Calculations on the (1 0 0) KAuTe2 surface (space group P4/mbm, no. 127) (16.1 Å film) with DFT-PBEsol yield a surface formation energy of 0.15 J/m2.

With DFT-PBEsol, we obtain for magnesium-site copper (Cu_Mg) in MgHfAl2 (space group P4/mmm, no. 123) (1 in 8) a substitutional energy of -0.37 eV.